formula, symmetry, system, method, remark, result, experimental value
NiPS3, C2/m, +3% uniaxial strain along [100], vdW-DF-cx, not the ground state, net magnetization 0.27 Bohr magnetons per atom, -
zinc-blende BeO, -, -, SevenNet-0+D3(BJ) (machine-learned potential), -, G_VRH 143.6 GPa; Hill-averaged Young's modulus 357.2 GPa; stiffness matrix element C11 351.8 GPa; stiffness matrix element C12 172.2 GPa; stiffness matrix element C44 196.8 GPa, "BeO (P63mc): shear modulus 165 GPa (polycrystal, 293 K), Young's modulus 310 GPa (ceramic)"
ScTi3N4, "Pm-3m, #221", +2% biaxial strain in the (001) plane, PBEsol, -, density of electronic states g(E) within roughly 0.2 eV on either side of the Fermi level 0.400 states/eV per atom, -
InGa2As3, "Imm2, #44", +4.5% uniaxial strain along [001], SevenNet-0 (machine-learned potential), -, average volume per atom 26.0 Å³ per atom, -